## trigonal ordered Zr0.25Ti0.75Zn2 (space group P3m1), neutral Ti-site vacancy (V_{Ti}) (next to 3 Ti, 12 Zn and 1 Zr), 36 atoms per supercell
GGA-PBEsol results
density of states within about 0.4 eV of the Fermi level: 0.734 states/eV per atom
spin polarisation near the Fermi level: -9.85 %
net spin moment of the cell: 10.7 μB
largest spin moment on one atom: 0.998 μB

## IrCo4Ni3 (space group P3m1), (11-20) surface, 5.1 Å film
GGA-PBEsol results
work function: 4.7 eV

## orthorhombic Hf3Co3Ga intermetallic (space group Cmcm), neutral Co-site vacancy (V_{Co}) (9-fold site), 42 atoms per supercell
vdW-DF2 results
density of states within about 0.4 eV of the Fermi level: 0.872 states/eV per atom

## La3ZnN (space group R-3c), (11-20) surface, 14.1 Å film
SCAN+rVV10 results
density of states within about 0.2 eV of the Fermi level: 0.755 states/eV per atom

## M'-type lutetium tantalate, Sr substituting for Lu (Sr_{Lu}), 1-in-4 replacement
WC results
net spin moment of the cell: 0.933 μB
largest spin moment on one atom: 0.086 μB

## rhombohedral calcium indium titanium oxide (CaIn2TiO6) (space group R3), neutral Ca-site vacancy (V_{Ca}), 40-site supercell, all Δμ = 0 relative to the elemental phases
MACE-MPA-0 (machine-learned potential) results
formation energy: 7.3 eV

## HfW2RuO8 (space group Cmm2), N substituting for O (site 1 of 4), 1 in 16
AM05 results
density of states within about 0.4 eV of the Fermi level: 0.304 states/eV per atom

## Zr2Ir3Ni3 (space group Pmmm), Co substituting for Ni (next to 6 Ir, 2 Ni and 4 Zr), 1 in 12
r²SCAN results
substitution energy: 0.6 eV